Simulation summary

| Crystal | System | Functional | Remark | E_B of occupied level 2 (numbered from the HOMO, degenerate levels grouped) [eV] | E_B of occupied level 3 (numbered from the HOMO, degenerate levels grouped) [eV] | E_B of occupied level 4 (numbered from the HOMO, degenerate levels grouped) [eV] | E_B of occupied level 5 (numbered from the HOMO, degenerate levels grouped) [eV] | E_B of occupied level 6 (numbered from the HOMO, degenerate levels grouped) [eV] | E_B of occupied level 7 (numbered from the HOMO, degenerate levels grouped) [eV] |
|---|---|---|---|---|---|---|---|---|---|
| gaseous Sr(allyl)2 | name: bis(allyl)strontium | G0W0@ωB97X-D3(BJ)//ωB97X-D3(BJ) | not checked against measurements | 10.7 | 11.2 | 12.4 | 12.9 | 14.3 | 15.6 |
| gaseous TeO3 | name: tellurium trioxide | G0W0@ωB97X-D3(BJ)//ωB97X-D3(BJ) | not checked against measurements | 12.9 | 15.2 | 15.3 | 19.7 | 30.0 | 32.0 |
| gaseous GaHF2 | name: difluorohydridogallium | G0W0@ωB97X-D3(BJ)//ωB97X-D3(BJ) | not checked against measurements | 14.4 | 15.0 | 15.3 | 15.4 | 17.5 | 28.2 |
| gaseous TeCl(NEt2) | name: chloro(diethylamido)tellurium | G0W0@ωB97X-D3(BJ)//ωB97X-D3(BJ) | not checked against measurements | 9.1 | 10.9 | 11.6 | 12.0 | 12.4 | 12.8 |